rhombohedral barium cerium oxide
functional: r²SCAN
density: 6.30 g/cm³
energy above competing phases: -36 meV/atom
cohesive energy: 6.33 eV/atom
measured: BaCeO3 (tetragonal perovskite): density = 6.363 g/cm³ (theoretical density)